Computed values

compound  case  functional  remark  Arrhenius activation energy of the reaction from the adsorbed state at 250 °C [eV]  log10 k_fwd (k_fwd in s⁻¹, adsorbed reactant) at 250 °C  log10(k_rev/s⁻¹) at 250 °C  log10[k_des(product) (s⁻¹)] at 250 °C  log10 of the fraction of impinging molecules that react at 250 °C
amorphous HfO2 with 6.7 OH per nm²  reaction O-H* + GaMe3 → O-GaMe2* + CH4 (GaMe3 = trimethylgallium) at a full inhibitor layer of (dimethylamino)trimethylsilane (bound by SiMe3(NMe2) + H* → SiC3H9* + C2H7N; 2.5 per nm²), 1.19 nm² cell, gas at 10 Pa  transition-state theory on optB88-vdW//r²SCAN+rVV10  not checked against measurements; one patch of a glass that a learned potential made; with estimated vibrations  0.55  7.9  -4.9  12.9  -6.2